Q: What does HSE06 on r2SCAN+rVV10 geometries give for the polar Pca2₁ phase of ZrO2 with 6.25 cat.% Ba and compensating vacancies on 3.12% of O sites ((001) film at 0% biaxial strain, one quasi-random Zr30Ba2O62 cell, uniform polarization reversal with oxygen crossing the cation planes, through Pbcm) (remark: not checked against measurements)?
A: The switching barrier is 138.9 meV per formula unit.

Q: What does r2SCAN+rVV10 with HSE06 band edges give for the W interstitial in B1 PbSe (in the growth that favours it most, with chemical potentials relative to the elements of 0 eV for W) (remark: a lower state may be missing; not checked against measurements)?
A: The formation energy with Fermi level at valence band top (charge +6) is 2.31 eV, the formation energy with Fermi level at valence band top (charge +5) is 2.26 eV, the formation energy with Fermi level at valence band top (charge +4) is 2.26 eV, the formation energy with Fermi level at valence band top (charge +3) is 2.81 eV and the formation energy with Fermi level in mid gap is 3.70 eV.